At the DFT-HSE06 level, I4Li2Mn [I-42m] shows a magnitude of the largest Mn magnetic moment within atomic spheres of 4.52 Bohr magnetons. At the DFT-r2SCAN level, Ca2Cu3Ga5 [Ibam] shows a NN Cu–Ga separation of 2.41 Å and a NN Ca–Ga separation of 3.06 Å. According to DFT-r2SCAN, Co5Pt2 [C2/m] has a magnetization M of 1.47 μB/atom. At the DFT-r2SCAN level, BaRhPdSb2 [P4/nmm] shows an E_form of -0.81 eV/atom.